DFT results

We ran r²SCAN+rVV10 on a surface Al atom (bonded to 3 F and 3 O; 1.6 Å below the surface's top heavy atom; one of 10 alike) of fluorinated α-Al2O3(1-102), with 8.2 terminal F and 8.2 bridging F per nm² (remark: the surface is metastable, as it has a lower form) and found that its Al-F bond length (min) is 1.62 Å, its largest bond length d(Al–F) is 2.04 Å, its Al-O bond length (min) is 1.86 Å and its largest bond length d(Al–O) is 2.16 Å.